At the LAK on r2SCAN geometries level, an O atom (bonded to 2 In and 2 Zn; 2.46 Å from the defect) at an O vacancy holding two H (charge 0; as two H on metals; the missing O was bonded to 2 In and 1 Zn; nearest metals In at 2.0 Å, In at 2.1 Å, Zn at 2.2 Å, Ga at 2.9 Å and Zn at 3.3 Å) in InGaZnO4 (amorphous, quench rate = 3 K/ps) (remark: such values missed their lab check; a learned potential made the glass) shows a quadrupole coupling C_Q of ¹⁷O of -3.89 MHz.